With LAK on r2SCAN geometries, we obtain for a Ga atom (bonded to 4 O; 3.59 Å from the defect) at interstitial H (charge -1; as H on metal; nearest metals Zn at 1.7 Å, In at 1.9 Å, Ga at 2.9 Å, In at 3.1 Å and Ga at 3.5 Å) in amorphous phase of InGaZnO<sub>4</sub> (270 K/ps quench) (remark: such values missed their lab check; a learned potential made the glass; usually not the lowest form at this charge; includes a lasting rearrangement of the glass; the sign means little, as η is near 1) a nuclear quadrupole coupling constant C_Q of ⁷¹Ga of -12.8 MHz.